Computed values

1. hexagonal LuRuB (P-62m, hexagonal), -1% biaxial strain in the (0001) plane: PET-OMAD-S (machine-learned potential) E(ε) − E(0) 2.167 meV/atom, average in-plane stress (σ$_{xx}$ + σ$_{yy}$)/2 (tensile > 0) -2.514 GPa
2. K10N3I (P-6m2), +3.6% uniaxial strain along [0001], other dimensions held: revPBE E(ε) − E(0) 3.417 meV/atom, σ (uniaxial, tension positive) 0.754 GPa
3. rhombohedral Co$_3$Ni$_2$Si$_{10}$ (R-3m, rhombohedral), -2% uniaxial strain along [1-100]: PET-OMat-S (machine-learned potential) E(ε) − E(0) 2.730 meV/atom, σ (uniaxial, tension positive) -3.387 GPa
4. wurtzite LiF (P6$_3$mc, hexagonal), +2% biaxial strain in the (11-20) plane: PBEsol E(ε) − E(0) 1.310 meV/atom, average in-plane stress (σ$_{xx}$ + σ$_{yy}$)/2 (tensile > 0) 1.563 GPa
5. orthorhombic IrWO$_5$ (Amm2, orthorhombic), +1.6% biaxial strain in the (001) plane: MACE-MPA-0 (machine-learned potential) E(ε) − E(0) 9.395 meV/atom, average in-plane stress (σ$_{xx}$ + σ$_{yy}$)/2 (tensile > 0) 6.629 GPa
6. As$_2$Te$_3$, isolated sheet, +0.75% uniaxial strain along a shortest lattice vector: PET-MAD-S 1.6+D3(BJ) (machine-learned potential) E(ε) − E(0) 0.233 meV/atom, uniaxial stress (tension positive) 0.241 N/m
7. HfMoFe2Sb2 (R3m), +0.5% biaxial strain in the (0001) plane: PBEsol E(ε) − E(0) 0.659 meV/atom, average in-plane stress (σ$_{xx}$ + σ$_{yy}$)/2 (tensile > 0) 1.360 GPa
8. orthorhombic ordered Sn$_{0.5}$Ge$_{0.5}$ (F222, orthorhombic), -2.4% biaxial strain in the (100) plane: PBEsol (remark: doubtful) E(ε) − E(0) 10.65 meV/atom
9. rhombohedral Ti$_2$TaNbCo$_8$ (R3m, rhombohedral), +4.5% uniaxial strain along [11-20]: MACE-MPA-0 (machine-learned potential) E(ε) − E(0) 15.23 meV/atom, σ (uniaxial, tension positive) 8.589 GPa
10. SnGe2SiO8 (C2), +3% biaxial strain in the (100) plane, other dimensions held: SevenNet-0 (machine-learned potential) E(ε) − E(0) 3.358 meV/atom, average in-plane stress (σ$_{xx}$ + σ$_{yy}$)/2 (tensile > 0) 1.060 GPa
11. tetragonal ordered GaP$_{0.5}$Sb$_{0.5}$ (P-4m2, tetragonal), +1.5% biaxial strain in the (001) plane, other dimensions held: PBEsol E(ε) − E(0) 4.454 meV/atom, average in-plane stress (σ$_{xx}$ + σ$_{yy}$)/2 (tensile > 0) 2.055 GPa
12. Hf2ZrNiSi4 (Pm), +1% uniaxial strain along [010]: MACE-MPA-0 (machine-learned potential) E(ε) − E(0) 0.744 meV/atom, σ (uniaxial, tension positive) 1.462 GPa
13. zircon-type ScPO$_4$ (I4$_1$/amd, tetragonal), +1.5% uniaxial strain along [110]: PET-OMat-S (machine-learned potential) E(ε) − E(0) 0.801 meV/atom, σ (uniaxial, tension positive) 1.563 GPa
14. monoclinic Mg$_5$Zn$_2$O$_7$ (C2/m, monoclinic), +4.5% uniaxial strain along [010]: MACE-MPA-0+D3(BJ) (machine-learned potential) E(ε) − E(0) 11.11 meV/atom, σ (uniaxial, tension positive) 7.771 GPa
15. rhombohedral ordered Sc$_{0.8}$Al$_{0.2}$N (R-3m, rhombohedral), +3% biaxial strain in the (0001) plane, other dimensions held: PBE E(ε) − E(0) 29.55 meV/atom, average in-plane stress (σ$_{xx}$ + σ$_{yy}$)/2 (tensile > 0) 13.84 GPa
16. rhombohedral ordered PdSe$_{0.75}$S$_{1.25}$ (R3, rhombohedral), -1.6% biaxial strain in the (0001) plane: PET-OMAD-S (machine-learned potential) E(ε) − E(0) 3.356 meV/atom, average in-plane stress (σ$_{xx}$ + σ$_{yy}$)/2 (tensile > 0) -1.927 GPa
17. monoclinic TiGe$_2$O$_6$ (C2, monoclinic), +0.75% biaxial strain in the (001) plane: WC E(ε) − E(0) 0.226 meV/atom, average in-plane stress (σ$_{xx}$ + σ$_{yy}$)/2 (tensile > 0) 0.346 GPa
18. SiO2 (Fd-3m), +1.2% uniaxial strain along [111]: PET-OMAD-S+D3(BJ) (machine-learned potential) E(ε) − E(0) 1.512 meV/atom, σ (uniaxial, tension positive) 2.374 GPa
19. rock-salt CaO (Fm-3m, cubic), +3% biaxial strain in the (001) plane: rigid-ion Morse (force field) E(ε) − E(0) 19.78 meV/atom, average in-plane stress (σ$_{xx}$ + σ$_{yy}$)/2 (tensile > 0) 7.075 GPa
20. rhombohedral AlNi (R-3m, rhombohedral), +4.5% biaxial strain in the (0001) plane: EAM (force field) E(ε) − E(0) 37.05 meV/atom, average in-plane stress (σ$_{xx}$ + σ$_{yy}$)/2 (tensile > 0) 9.068 GPa
21. GeSi5 (C2/m), +2% uniaxial strain along [010], other dimensions held: GFN1-xTB (tight binding) E(ε) − E(0) 4.023 meV/atom, σ (uniaxial, tension positive) 2.779 GPa
22. orthorhombic WO$_3$ (Cmcm, orthorhombic), +3% shear strain between [001] and [100]: MACE-MPA-0 (machine-learned potential) E(ε) − E(0) 2.544 meV/atom, shearing stress (τ) 1.869 GPa
23. trigonal ordered In$_{0.25}$Ga$_{0.75}$N (P3m1, trigonal), +0.5% biaxial strain in the (0001) plane: PBE E(ε) − E(0) 0.650 meV/atom, average in-plane stress (σ$_{xx}$ + σ$_{yy}$)/2 (tensile > 0) 1.613 GPa
24. hexagonal Ti$_3$Co$_3$Ge$_2$Si (P-6, hexagonal), +2% biaxial strain in the (0001) plane, other dimensions held: SevenNet-0 (machine-learned potential) E(ε) − E(0) 10.99 meV/atom, average in-plane stress (σ$_{xx}$ + σ$_{yy}$)/2 (tensile > 0) 6.222 GPa
25. Ge4S2SeTe (Cm), +3% uniaxial strain along [001]: PET-OMAD-S (machine-learned potential) E(ε) − E(0) 4.679 meV/atom, σ (uniaxial, tension positive) -1.108 GPa
26. monoclinic MgZnSiO$_4$ (C2/m, monoclinic), -2% uniaxial strain along [010]: r²SCAN E(ε) − E(0) 1.531 meV/atom, σ (uniaxial, tension positive) -2.387 GPa
27. tetragonal HfGeZrTiO$_8$ (I-4, tetragonal), +1.6% biaxial strain in the (001) plane: PET-MAD-S 1.6+D3(BJ) (machine-learned potential) E(ε) − E(0) 8.139 meV/atom, average in-plane stress (σ$_{xx}$ + σ$_{yy}$)/2 (tensile > 0) 7.632 GPa
28. hexagonal Cr$_4$GaAlC$_2$ (P-6m2, hexagonal), +1% biaxial strain in the (0001) plane, other dimensions held: PET-MAD-S 1.6 (machine-learned potential) E(ε) − E(0) 3.189 meV/atom, average in-plane stress (σ$_{xx}$ + σ$_{yy}$)/2 (tensile > 0) 4.472 GPa
29. InGaAl₂O₆ (#146), +0.8% uniaxial deformation along [0001]: SevenNet-l3i5 (machine-learned potential) E(ε) − E(0) 0.545 meV/atom, σ (uniaxial, tension positive) 2.167 GPa
30. tetragonal VAu$_4$ (I4/m, tetragonal), +2.4% biaxial strain in the (110) plane, other dimensions held: SevenNet-l3i5 (machine-learned potential) E(ε) − E(0) 14.90 meV/atom, average in-plane stress (σ$_{xx}$ + σ$_{yy}$)/2 (tensile > 0) 5.332 GPa
31. TiMo (Cmmm), +2.4% shear strain between [100] and [010]: PET-MAD-S 1.6 (machine-learned potential) E(ε) − E(0) 1.542 meV/atom, shearing stress (τ) 1.283 GPa
32. rhombohedral Ti$_3$TaCo$_{12}$ (R-3m, rhombohedral), +1.2% biaxial strain in the (0001) plane: MACE-MPA-0 (machine-learned potential) E(ε) − E(0) 4.345 meV/atom, average in-plane stress (σ$_{xx}$ + σ$_{yy}$)/2 (tensile > 0) 4.809 GPa